DFT results

compound	case	theory	remark	result
bare Mo(110)	C atom (in C14H20HfO; bonded to 3 C, and to Mo of the surface) of reacted Hf(MeCp)2Me(OMe) (rearranged), coverage 0.65 per nm²	r2SCAN+rVV10	other products may be lower	minimum bond distance r$_{min}$(C–C) 1.45 angstrom; longest C–C bond length 1.50 angstrom; C–Mo bond length to the surface 2.31 angstrom; vertical position with respect to the top non-H surface atom prior to adsorption 2.4 angstrom
amorphous Al$_2$O$_3$ with 7.2 OH groups/nm²	C atom (in a molecule with no bond to the surface; bonded to 3 C and Ru; one of 2 alike) of intact adsorbed tricarbonyl(2,3-dimethylbutadiene)ruthenium, adsorbed at a surface density of 0.90 × 10¹⁴ per cm²	r2SCAN+rVV10	one small patch, and a learned potential made the glass; the surface is metastable, as it has a lower form	minimum bond distance r$_{min}$(C–C) 1.42 angstrom; longest C–C bond length 1.50 angstrom; d_C-Ru 2.24 angstrom; vertical position with respect to the top non-H surface atom prior to adsorption 1.4 angstrom
clean, distorted cubic TaN(100) surface	C atom (bonded to 3 C) of intact adsorbed Pt(MeCp)Me3, adsorbed at a surface density of 0.65 × 10¹⁴ per cm²	r2SCAN+rVV10	the thin slab distorts; the surface is metastable, as it has a lower form; partly dissociated, with a bond stretched by over 18%	minimum bond distance r$_{min}$(C–C) 1.37 angstrom; longest C–C bond length 1.49 angstrom; vertical position with respect to the top non-H surface atom prior to adsorption 3.1 angstrom
TiN(111), with a full layer of NH in the places of the next N	C atom (bonded to 2 C and O) of intact adsorbed hexafluoroacetylacetone (enol), coverage 1.08 per nm²	r2SCAN+rVV10	an idealized termination; a bond of the surface opens	minimum bond distance r$_{min}$(C–C) 1.35 angstrom; longest C–C bond length 1.49 angstrom; d_C-O 1.36 angstrom; vertical position with respect to the top non-H surface atom prior to adsorption 3.3 angstrom